Simulation summary

Within r2SCAN, near-interfacial V_O in an amorphous Hf0.5Zr0.5O2/SiO2 bilayer, both layers amorphous (2.7 Å into the amorphous Hf0.5Zr0.5O2 from interface 1, at a site bonded to 2 Hf + 1 Zr) (remark: one site in one model; a metastable level in HSE06; the glass itself may hold the carrier; includes a wider rearrangement of the stack; not converged with the cell's size; the same calculation in HSE06 missed its lab check) is found to have a +1/0 trap level above the valence band edge of amorphous Hf0.5Zr0.5O2 of 3.66 eV.